Computed values

CrSi2 (chromium disilicide) (I4/mmm), (110) slab, 8.7 Å thick film; PW91 (remark: doubtful: it includes the strain energy of another functional's geometry); E_surf: 2.07 J m-2
ordered Sc0.5Al0.5N (P4/mmm); PBEsol; E_form: -1.56 eV per atom
TaRu2Al(110) slab (P4/mmm), 6.6 Å thick film; LDA (remark: doubtful: it includes the strain energy of another functional's geometry); E_surf: 2.84 J m-2
ordered Ta0.75Nb0.25C (C2/m); PBEsol; E_form: -0.67 eV per atom
ordered W0.125Mo0.875N (Pmm2), neutral interstitial N (N_i), 32-site supercell; r²SCAN; DOS within ~0.4 eV of EF: 0.359 states/eV per atom
GeSb2Se4 (R3m); LDA; C44: 40.54 GPa; Poisson's ratio (Hill): 0.232
FeNiSn2 (P6/mmm); PBE; density: 8.133 g/cm3; average nearest-neighbor distance: 2.654 angstrom; lattice parameter a: 5.315 angstrom; unit cell dimension c: 8.810 angstrom; average bond length from Ni to its 10 closest atoms: 2.655 angstrom
W (wolfram), (110) slab, 8.9 Å thick film; MACE-MPA-0 (machine-learned potential); E_surf: 3.27 J m-2 [measured: W (Im-3m): mean surface energy 2.9 J/m² (crystal-vapour)]
Cu2ZnSnS4 (I-42m), Ga substituting for Sn, 1 in 4; MACE-MPA-0+D3(BJ) (machine-learned potential); ΔE_sub: -0.74 eV
B2 AlPt (Pm-3m); PBEsol; DOS within ~0.2 eV of EF: 0.335 states/eV per atom
CuI (cuprous iodide) (P3m1), 2D slab, 4 ML; PBE+D3(BJ); cleavage energy Ecl: 0.34 J m-2
Ag (elemental silver), Fe at a substitutional site (Fe_Ag), 6.25% Fe substitution; PBE; lattice parameter a: 4.129 angstrom; average distance from the dopant site to its 12 nearest neighbors: 2.888 angstrom; relative change in mean atomic volume: -1.335 %
lonsdaleite (carbon) (P6_3/mmc), (10-11) slab, H-terminated 12.5 Å slab; PBE+D3 (remark: doubtful: it includes the strain energy of another functional's geometry); surface energy referenced to the bulk and molecular H2: -0.886 J m-2
β-Si3N4 (P63/m), C substituting for N (site 2 of 2), 1 in 16; PBE; net spin magnetization integrated over the cell: 1 μB; highest spin moment of any atom: 0.359 μB
vacancy-ordered double perovskite cesium hexabromoplatinate(IV); PET-OMAD-S (machine-learned potential); E_form: -1.20 eV per atom
Sr2HfRuO6 (I4/m), Cl replacing O (Cl_O) (6-fold site), 16.7% Cl substitution; r²SCAN; net spin magnetization integrated over the cell: 1 μB; highest spin moment of any atom: 0.792 μB